Ba<sub>2</sub>Ta<sub>2</sub>Se<sub>2</sub>OF<sub>2</sub> (space group #139) by MACE-MPA-0 (machine-learned potential) -> elastic constant C44 40.66 GPa, Poisson's ratio (Hill average) 0.310, longitudinal speed of sound in a polycrystal 4.123 km/s, transverse speed of sound in a polycrystal 2.162 km/s, elastic Debye temperature 264.4 K
Sr<sub>2</sub>NBr (space group #160) by PET-OMat-S (machine-learned potential) -> elastic constant C44 17.20 GPa, Poisson's ratio (Hill average) 0.261, longitudinal speed of sound in a polycrystal 4.080 km/s, transverse speed of sound in a polycrystal 2.320 km/s, elastic Debye temperature 262.3 K
Sc<sub>3</sub>CoAl<sub>3</sub>Ge<sub>2</sub> (space group #189) by SevenNet-l3i5 (machine-learned potential) -> elastic constant C44 53.24 GPa, Poisson's ratio (Hill average) 0.309, longitudinal speed of sound in a polycrystal 6.019 km/s, transverse speed of sound in a polycrystal 3.162 km/s, elastic Debye temperature 409.1 K
SrCrF6 (space group R-3) by PET-OMat-S (machine-learned potential) (remark: doubtful: it relaxed to a cell whose proportions differ from the given one's by over 8%) -> elastic constant C44 29.74 GPa, Poisson's ratio (Hill average) 0.155, longitudinal speed of sound in a polycrystal 3.604 km/s, transverse speed of sound in a polycrystal 2.303 km/s, elastic Debye temperature 287.1 K
HfPdAgCd (space group #216) by HSE06 -> elastic constant C44 64.31 GPa, Poisson's ratio (Hill average) 0.373
Mg3Sc4Al (space group P4/mmm) by MACE-MPA-0 (machine-learned potential) -> elastic constant C44 59.25 GPa, Poisson's ratio (Hill average) 0.260, longitudinal speed of sound in a polycrystal 6.169 km/s, transverse speed of sound in a polycrystal 3.511 km/s, elastic Debye temperature 413.6 K
Y<sub>2</sub>VBiO<sub>8</sub> (space group #119) by PET-OMAD-S (machine-learned potential) -> elastic constant C44 31.85 GPa, Poisson's ratio (Hill average) 0.347, longitudinal speed of sound in a polycrystal 5.703 km/s, transverse speed of sound in a polycrystal 2.759 km/s, elastic Debye temperature 380.0 K
KRbCa<sub>2</sub>AsSb (space group #99) by PET-OMAD-S (machine-learned potential) -> elastic constant C44 5.52 GPa, Poisson's ratio (Hill average) 0.298, longitudinal speed of sound in a polycrystal 3.275 km/s, transverse speed of sound in a polycrystal 1.757 km/s, elastic Debye temperature 176.8 K
Hf<sub>3</sub>Zn<sub>2</sub>In (space group #123) by PET-OMat-S (machine-learned potential) -> elastic constant C44 66.26 GPa, Poisson's ratio (Hill average) 0.319, longitudinal speed of sound in a polycrystal 3.758 km/s, transverse speed of sound in a polycrystal 1.937 km/s, elastic Debye temperature 240.8 K
IrCu (space group #129) by PET-OMAD-S (machine-learned potential) -> elastic constant C44 140.3 GPa, Poisson's ratio (Hill average) 0.273, longitudinal speed of sound in a polycrystal 4.991 km/s, transverse speed of sound in a polycrystal 2.790 km/s, elastic Debye temperature 394.5 K
NiSiGe (space group F-43m) by optB88-vdW -> elastic constant C44 37.64 GPa, Poisson's ratio (Hill average) 0.367, longitudinal speed of sound in a polycrystal 5.204 km/s, transverse speed of sound in a polycrystal 2.388 km/s, elastic Debye temperature 325.1 K
Ti<sub>4</sub>NbMo<sub>3</sub>C<sub>4</sub> (space group #160) by PET-MAD-S 1.6 (machine-learned potential) (remark: doubtful: the cell is unstable against strain in DFT) -> elastic constant C44 73.87 GPa, Poisson's ratio (Hill average) 0.317, longitudinal speed of sound in a polycrystal 6.759 km/s, transverse speed of sound in a polycrystal 3.498 km/s, elastic Debye temperature 498.2 K
LiCaBi (space group #186) by PET-OMAD-S+D3(BJ) (machine-learned potential) -> elastic constant C44 4.36 GPa, Poisson's ratio (Hill average) 0.350, longitudinal speed of sound in a polycrystal 2.850 km/s, transverse speed of sound in a polycrystal 1.370 km/s, elastic Debye temperature 148.0 K
MgZn<sub>4</sub>SSe<sub>4</sub> (space group #160) by PET-OMat-S (machine-learned potential) -> elastic constant C44 21.05 GPa, Poisson's ratio (Hill average) 0.300, longitudinal speed of sound in a polycrystal 4.447 km/s, transverse speed of sound in a polycrystal 2.377 km/s, elastic Debye temperature 275.7 K
W<sub>3</sub>Ru (space group #225) by PBEsol -> elastic constant C44 141.8 GPa, Poisson's ratio (Hill average) 0.346, longitudinal speed of sound in a polycrystal 5.137 km/s, transverse speed of sound in a polycrystal 2.495 km/s, elastic Debye temperature 336.8 K
Ag2ZrF6 (space group P-31m) by SevenNet-l3i5 (machine-learned potential) (remark: doubtful: the cell is unstable against strain in DFT) -> elastic constant C44 9.47 GPa, Poisson's ratio (Hill average) 0.436, longitudinal speed of sound in a polycrystal 3.414 km/s, transverse speed of sound in a polycrystal 1.153 km/s, elastic Debye temperature 153.0 K